crystal  space group  system  functional  remark  result
Au2SnSb  R-3m  -0.75% biaxial strain in the (11-20) plane  r²SCAN  -  minimum optical phonon frequency ω_min at the Γ point (imaginary modes negative) 80.70 cm^-1
ScZrNi₂  #65  -  r²SCAN  -  volume per atom 16 A^3/atom
CdTl4Sb4Te  R3m  on the lattice of CdTl4Sb4Se  r²SCAN  -  minimum optical phonon frequency ω_min at the Γ point (imaginary modes negative) 17.28 cm^-1
CdZn₂O₃  #44  -  GGA-PBEsol  -  volume per atom 13 A^3/atom
CuSiP2  P-4m2  -  revTPSS  -  density of electronic states g(E) within roughly 0.2 eV on either side of the Fermi level 0.329 states/eV per atom; average vF 4.962 10⁵ m/s
ZrGaAl₂  #139  -  optB88-vdW  -  volume per atom 18 A^3/atom
ordered Zr₀.₅Ti₀.₅Te₂  #10  under uniaxial strain of -3% in the [001] direction  BEEF-vdW  -  minimum optical phonon frequency ω_min at the Γ point (imaginary modes negative) 67.67 cm^-1
MgRh₅  #189  under biaxial strain of +1% in the (0001) plane  r²SCAN  without LO-TO splitting  maximum zone-center phonon frequency (no LO-TO splitting) 305 cm^-1
LuAl₂N₃  #44  -  GGA-PBEsol  -  minimum optical phonon frequency ω_min at the Γ point (imaginary modes negative) 157.3 cm^-1; orientationally averaged electronic relative permittivity εr,∞ 5.697; polarization-averaged long-wavelength refractive index 2.387
Pd2GeSi  Pmc21  on the lattice of Ni2GeSi  GGA-PBEsol  -  electron-phonon coupling parameter 0.233; electronic mean free path ℓ at room temperature 16.55 nm
Rb2H2Se  C2/c  -  r²SCAN  -  total (electronic + ionic) dielectric constant 6
MoNiAl₂  #225  under biaxial strain of +2% in the (001) plane  DFT-LDA  -  minimum optical phonon frequency ω_min at the Γ point (imaginary modes negative) 172.2 cm^-1
Cd₂Zn₃S₃Se₂  #44  -  r²SCAN  -  minimum optical phonon frequency ω_min at the Γ point (imaginary modes negative) 42.36 cm^-1; orientationally averaged electronic relative permittivity εr,∞ 5.894; polarization-averaged long-wavelength refractive index 2.428
Ba₃Mg₃AsP₂H₃  #146  -  BLYP  -  volume per atom 23 A^3/atom
Pd₄Ag₃  #139  constrained to the Au₄Ag₃ lattice  r²SCAN  -  minimum optical phonon frequency ω_min at the Γ point (imaginary modes negative) 39.63 cm^-1
SiGe  P21  -3% uniaxial strain along [100]  GGA-PBEsol  -  minimum optical phonon frequency ω_min at the Γ point (imaginary modes negative) 61.00 cm^-1; orientationally averaged electronic relative permittivity εr,∞ 28.93; polarization-averaged long-wavelength refractive index 5.379
LaPdMnGe2  I-4m2  at 5 GPa  MACE-MPA-0 (machine-learned potential)  -  volume per atom 19 A^3/atom
ordered Si₀.₅Sn₀.₅  #187  under biaxial strain of +1.6% in the (0001) plane  GGA-PBEsol  -  volume per atom 28 A^3/atom
TiTeSe2S2  P-1  on the lattice of HfTeSe2S2  HSE06+D3(BJ)  -  theoretical E_gap 0.6 eV
KIrSe₂  #164  -  DFT-LDA  -  volume per atom 22 A^3/atom
YAlP2  P3m1  -  GGA-PBEsol  -  harmonic average of the effective mass of holes over crystal directions 1.194 mₑ; elastic constant C11 87.11 GPa; elastic constant C12 44.74 GPa; elastic constant C13 52.55 GPa; elastic constant C33 105.3 GPa
Ta₂NbAu  #123  -  PET-MAD-S 1.6 (machine-learned potential)  without LO-TO splitting  maximum zone-center phonon frequency (no LO-TO splitting) 217 cm^-1
MgY₂ScO  #123  -  SevenNet-0 (machine-learned potential)  -  elastic constant C44 36.54 GPa; ν (Hill average) 0.292; speed of sound (longitudinal, polycrystalline) 5.608 km s⁻¹; vt (polycrystal) 3.040 km s⁻¹; Debye temperature ΘD from the average sound velocity 366.2 K
CoBiTe  Pmn21  -  r²SCAN  without LO-TO splitting  maximum zone-center phonon frequency (no LO-TO splitting) 236 cm^-1